At the SG4 level, CaPt2GaGe (I4mm, No. 107) shows a computed band gap of 0.00 eV.

According to r2SCAN meta-GGA, Ta5Rh (P4/mmm, No. 123) (-2% (001) biaxial strain) (remark: doubtful) has an energy relative to the unstrained cell of 13.18 meV/atom.

According to HSE06 hybrid DFT, Mg6Ir2Cu (P-3m1) has a density of states within about 0.2 eV of the Fermi level of 0.363 states/eV per atom.

At the GGA-PBEsol level, Zr2TaSi2 (P4/mbm, No. 127) shows a phonon-limited resistivity at 300 K of 13.9 μΩ cm.